DFT results

crystal & symmetry & case & method & remark & result \\
\hline
TiAlN2 & I4_1/amd, No. 141 & Cl at an interstitial site, another low site, Cl takes a site of N and pushes that atom out, Cl next to 3 Al and 3 Ti and 5 N, host N displaced off the lattice sites, 0.10 Å from the nearest ideal N site & DFT (r2SCAN) & - & QTAIM atomic charge q(Cl) -1.02 e; QTAIM atomic basin volume of Cl 15.7 Å3 \\
TiN(111), with a full layer of NH in the places of the next N & - & Cl atom (in ClF, which has no bond to the surface; bonded to F; accepting 2 H bonds from N) of reacted ClF3 (split into ClF2 (on Ti) and F (on Ti)), coverage 1.08 per nm² & r²SCAN on r²SCAN+rVV10 geometries & an idealized termination; other products may be lower; a charge-transfer final state, so the main line may lie higher & Cl Bader charge (core-hole state, incl. hole charge) 0.36 e; core-hole-induced increase in the adsorbate's Bader electron count (overestimates CT) 1.02 \\
HfN & Fm-3m, No. 225 & V_N–Cl complex, Cl next to 6 Hf and 12 N & DFT (r2SCAN) & - & QTAIM atomic charge q(Cl) -1.05 e; QTAIM atomic basin volume of Cl 16.2 Å3 \\
Al2O3(0001) (α phase, clean surface) & - & Cl atom (in Cl3Si; bonded to Si) of the adsorbed product of the step SiCl3* → SiCl2* + Cl* (earlier: Si2Cl6 dissociates at its bond to SiCl3; SiCl3 = trichlorosilyl), coverage 0.73 per nm² & r²SCAN on r²SCAN+rVV10 geometries & the product may have lower forms & ground-state partial charge on Cl from Bader analysis -0.74 e; Cl Bader charge (core-hole state, incl. hole charge) 0.01 e; core-hole-induced increase in the adsorbate's Bader electron count (overestimates CT) 0.15 \\